Calculated properties

With r2SCAN+rVV10, we obtain for a Mn-for-Li substitution in lithium niobite (LiNbO$_{2}$) (5.56% Mn doping) a computed max. energy gap near E$_{F}$ of 1.756 eV and a computed HOMO-LUMO gap of 0.000 eV.
Calculations on a (10$\bar{1}$0)-oriented ScAl$_{5}$N$_{6}$ surface (#157) (thickness t = 9.6 Å) with r2SCAN+D3(BJ) yield an E$_{vac}$ − E$_{CBM}$ of 2.7 eV.
Calculations on the (010) surface of CaMg5Ag2 (Immm) (13.0 Å film) with optB88-vdW yield a work function of 3.3 eV.
Calculations on a Tl-for-Ga substitution in MgGa$_{2}$SnAs$_{4}$ (#121) (1 out of 8) with r²SCAN yield an a-axis lattice constant of 5.892 Å, a c of 11.79 Å, a ⟨d$_{NN}$⟩ (dopant site, 4-fold coordination) of 2.677 Å and an atomic volume change ΔΩ/Ω$_{0}$ of 1.811 %.
With HSE, we obtain for TiMnCoGe (F-43m) a computed lowest direct bandgap of 1.506 eV.
Calculations on a Fe-for-Cu substitution in SrCu$_{2}$O$_{2}$ (#141) (1 out of 12) with HSE yield a computed max. energy gap near E$_{F}$ of 1.704 eV, a computed HOMO-LUMO gap of 1.704 eV, a total magnetic moment per cell of 3 μ_B and a largest local magnetic moment (spin contribution) of 2.833 μ_B. Experimentally, undoped SrCu2O2 (I41/amd) has a band gap of 3.3 eV (298 K).
Calculations on K2YScTe8 (P422) with PET-OMat-S (machine-learned potential) yield a S-wave velocity of the polycrystalline material of 1.750 km s⁻¹ and an elastic-constant Debye temperature T$_{D}$ of 178.7 K.
Calculations on the (010) surface of Hf3Pd2NiGaAl2 (Amm2) (6.1 Å film) with r²SCAN yield an E$_{surf}$ of 2.1 J/m^2.
Calculations on a (100)-oriented silicon disulfide surface (#33) (thickness t = 11.7 Å) with optB88-vdW yield an ionization potential of 6.5 eV.
With optB88-vdW, we obtain for HfZrCN (P3m1) an electronic density of states near the Fermi level (within about 0.4 eV) of 0.252 states/eV per atom.
Calculations on Sr$_{4}$Se$_{3}$Te (#139) with PET-OMAD-S (machine-learned potential) yield a VRH shear modulus G of 25.65 GPa, an E$_{VRH}$ of 64.59 GPa, an elastic tensor component C$_{11}$ of 100.8 GPa, an elastic tensor component C$_{12}$ of 16.50 GPa, an elastic tensor component C$_{13}$ of 16.36 GPa and an elastic tensor component C$_{33}$ of 102.3 GPa.
With r2SCAN+D3(BJ)-ATM, we obtain for a (10$\bar{1}$0)-oriented NiAs-type niobium monosulfide surface (#194) (thickness t = 16.9 Å) an electronic density of states near the Fermi level (within about 0.2 eV) of 0.610 states/eV per atom.
Calculations on Mg$_{3}$WRh$_{4}$ (#139) with WC yield an electronic density of states near the Fermi level (within about 0.2 eV) of 0.323 states/eV per atom.
With RPA@r2SCAN, we obtain for ilmenite-type CuVO$_{3}$ (#148) a ΔE$_{f}$ of -1.8 eV atom⁻¹.
Calculations on a (110)-oriented Pt$_{3}$Sb$_{2}$ surface (#72) (thickness t = 11.1 Å) with PET-OMAD-S (machine-learned potential) yield an E$_{surf}$ of 1.4 J/m^2.
Calculations on a neutral missing N atom (site 1 of 3) in Sr$_{2}$CaWN$_{4}$ (#31) (simulation box of 32 atoms) with HSE yield a computed max. energy gap near E$_{F}$ of 1.524 eV, a computed HOMO-LUMO gap of 0.934 eV and a total magnetic moment per cell of 1 μ_B.
With optB88-vdW, we obtain for BaPtSn3 (I4mm) an electronic density of states near the Fermi level (within about 0.4 eV) of 0.348 states/eV per atom.
With r²SCAN, we obtain for Ru$_{8}$Si$_{3}$Ge$_{9}$ (#1) (remark: doubtful: the cells may differ in a second way, such as a distortion that only some of them made, so their differences needn't come from the stated change) a computed E$_{gap}$ of 0.5 eV.
Calculations on the (010) surface of Ca2CoTeO6 (P21/c) (5.6 Å film) with HSE yield an average nearest-neighbor distance ⟨d$_{NN}$⟩ of 1.964 Å, a height difference between the highest and lowest nuclei in the film of 4.727 Å and a shortest interatomic contact of 1.722 Å.
Calculations on a Pb-for-Mo substitution in MoRu$_{2}$Ni$_{2}$ (#107) (1 out of 5) with BLYP yield an electronic density of states near the Fermi level (within about 0.4 eV) of 1.281 states/eV per atom.
With WC, we obtain for a neutral missing Ti atom in Hf$_{2}$Ti$_{3}$Rh (#166) (simulation box of 24 atoms) an electronic density of states near the Fermi level (within about 0.4 eV) of 1.237 states/eV per atom.
Calculations on a (110)-oriented CsSnSb surface (#12) (thickness t = 8.4 Å) with vdW-DF3-opt1 (remark: doubtful: it includes the strain energy of another functional's geometry) yield an E$_{surf}$ of 0.4 J/m^2.
With GGA-PBEsol, we obtain for a neutral native Pt interstitial in Y$_{8}$Pt$_{3}$PSe$_{4}$ (#166) (simulation box of 32 atoms) an electronic density of states near the Fermi level (within about 0.4 eV) of 0.573 states/eV per atom.
With GGA-PBEsol, we obtain for Li$_{2}$BaSiSSe$_{3}$ (#8) a ΔE$_{f}$ of -1.3 eV atom⁻¹.